First-principles data

Task: estimate the r²SCAN result for LiCu₅Pt₆O₁₂ in No. 10.
Answer: largest atomic magnetic moment 0.60 Bohr magnetons, saturation magnetisation μ_0M_s 0.03 T, absolute DOS spin polarization at E_F 72 % and lowest energy among non-FM spin configurations, referenced to FM -17 meV per magnetic atom